Q: What does r2SCAN give for FeRhP6 (C2/m)?
A: The resistivity times mean free path along worst axis is 311 ×10⁻¹⁶ Ω m².

Q: What does r2SCAN give for Ca2Au7Ge (P-4m2)?
A: The field gradient Vzz (Ca) is 2.73 ×10²¹ V/m², the field gradient's asymmetry (Ca) is 0.12, the quadrupole coupling size (Ca) is 2.69 MHz, the highest NQR line (Ca) is 0.576 MHz, the field gradient Vzz (Ge) is -5.68 ×10²¹ V/m² and the field gradient's asymmetry (Ge) is 0.00.

Task: estimate the r2SCAN result for Fe3NiIr4 (I4/mmm).
Answer: mean Bader charge (Fe) 0.79 e, mean Bader charge (Ni) 0.28 e and mean Bader charge (Ir) -0.67 e

Q: What does r2SCAN+U give for RbFePaO4 (Imma)?
A: The mean Bader charge (Rb) is 0.83 e, the mean Bader charge (Fe) is 1.42 e, the mean Bader charge (Pa) is 2.87 e and the mean Bader charge (O) is -1.28 e.

Q: What does r2SCAN give for Cr3RhAs4 (P2/m)?
A: The mean Bader charge (Cr) is 0.97 e, the mean Bader charge (Rh) is -0.12 e and the mean Bader charge (As) is -0.70 e.

Task: estimate the r2SCAN+rVV10 result for BaLaAuTe2Se (Cmcm).
Answer: distance to the next valence band 0.07 eV

Task: estimate the r2SCAN result for Rh7B3 (P63mc).
Answer: interband ε2 (0.5 eV) 162, interband ε2 (0.75 eV) 92, interband ε2 (1 eV) 57, interband ε2 (1.25 eV) 44, interband ε2 (1.5 eV) 35 and interband ε2 (2 eV) 22

Q: What does r2SCAN give for CuAu-ordered InGaP2 (P-4m2)?
A: The shear modulus is 43.5 GPa, the Young's modulus is 110 GPa, the Poisson ratio is 0.26, the density is 4.47 g/cm³, the hydrostatic bulk modulus is 76.8 GPa and the universal anisotropy index is 0.51.

Q: What does r2SCAN give for Sr8MgAg2 (C2/m) (remark: elastically unstable)?
A: The density is 3.30 g/cm³.

Q: What does r2SCAN give for the 193Ir Mössbauer spectrum of Ti3Ir2Pt (Cmmm)?
A: The isomer shift against Ir metal (Ir) is 1.21 mm/s.

Q: What does r2SCAN give for Li2PbGeS4 (I-42m)?
A: The quadrupole coupling size (S) is 22.0 MHz and the highest NQR line (S) is 11.5 MHz.

Task: estimate the r2SCAN result for Ni3Cu3Zn2B (P-62m).
Answer: quadrupole coupling size (Cu) 9.07 MHz, highest NQR line (Cu) 4.53 MHz, field gradient Vzz (Zn) 4.03 ×10²¹ V/m², field gradient's asymmetry (Zn) 0.00, quadrupole coupling size (Zn) 11.9 MHz and highest NQR line (Zn) 3.56 MHz

Q: What does r2SCAN give for Ta4Ru5Zn (P4/mmm)?
A: The nearest neighbours (Ta–Ru) is 2.63 Å and the nearest neighbours (Ru–Zn) is 2.69 Å.

Q: What does r2SCAN give for BaPd2PtAs2 (I4/mmm)?
A: The interband ε2 (0.5 eV) is 22, the interband ε2 (0.75 eV) is 20, the interband ε2 (1 eV) is 10, the interband ε2 (1.25 eV) is 5.5, the interband ε2 (1.5 eV) is 5.0 and the interband ε2 (2 eV) is 6.2.

Task: estimate the r2SCAN result for La2FeAl3 (P63/mmc).
Answer: mean Bader basin volume (La) 23.3 Å³, mean Bader basin volume (Fe) 20.8 Å³ and mean Bader basin volume (Al) 20.8 Å³

Task: estimate the r2SCAN result for SrIrIn4 (Pmma).
Answer: unscreened plasma energy of free electrons 3.43 eV, least unscreened plasma energy over polarisations 2.95 eV, lowest plasmon 12.30 eV, sunlight absorbed by an opaque piece 43 %, daylight through a 10 nm film 15 % and width of hyperbolic range 0.00 eV

Task: estimate the r2SCAN+rVV10 result for K2CrSe3 (C2/c).
Answer: volume 28.2 Å³ per atom

Q: What does HSE06 give for CaB3O4(OH)3 (P21/c)?
A: The calculated least direct gap is 7.73 eV and the calculated band gap with spin-orbit coupling is 7.73 eV.

Task: estimate the r2SCAN+rVV10 result for C21H19P (P1).
Answer: formation energy 0.01 eV per atom

Q: What does r2SCAN+rVV10 give for C15H15F2N3O4S (P-1)?
A: The nearest neighbours (O–S) is 1.52 Å.

Task: estimate the r2SCAN+rVV10 shifted to the HSE06 gap result for cubic Na3SbSe4.
Answer: refractive index at long wavelengths 2.41, electronic permittivity 5.81, refractive index at 589 nm 2.66, onset of direct absorption at 1 per μm 2.58 eV, calculated onset above band gap 0.65 eV and onset of direct absorption at 10 per μm 2.94 eV

Task: estimate the r2SCAN result for RhPd3Pt4 (Immm).
Answer: states at the Fermi level 1.18 per eV per atom

Q: What does r2SCAN give for Y3ZrCo8 (R3m)?
A: The states at the Fermi level per eV per atom of its element (Y 4d) is 0.36, the states at the Fermi level per eV per atom of its element (Zr 4d) is 0.58 and the states at the Fermi level per eV per atom of its element (Co 3d) is 1.03.

Task: estimate the r2SCAN result for RhAuZn (P63/mmc) (remark: metallic, and in good metals electrons carry most of the heat).
Answer: bulk over shear modulus 4.60, longitudinal sound speed 4.06 km/s, transverse sound speed 1.66 km/s, mean sound speed 1.88 km/s, Debye temperature 228 K and minimum lattice thermal conductivity 0.68 W/(m K)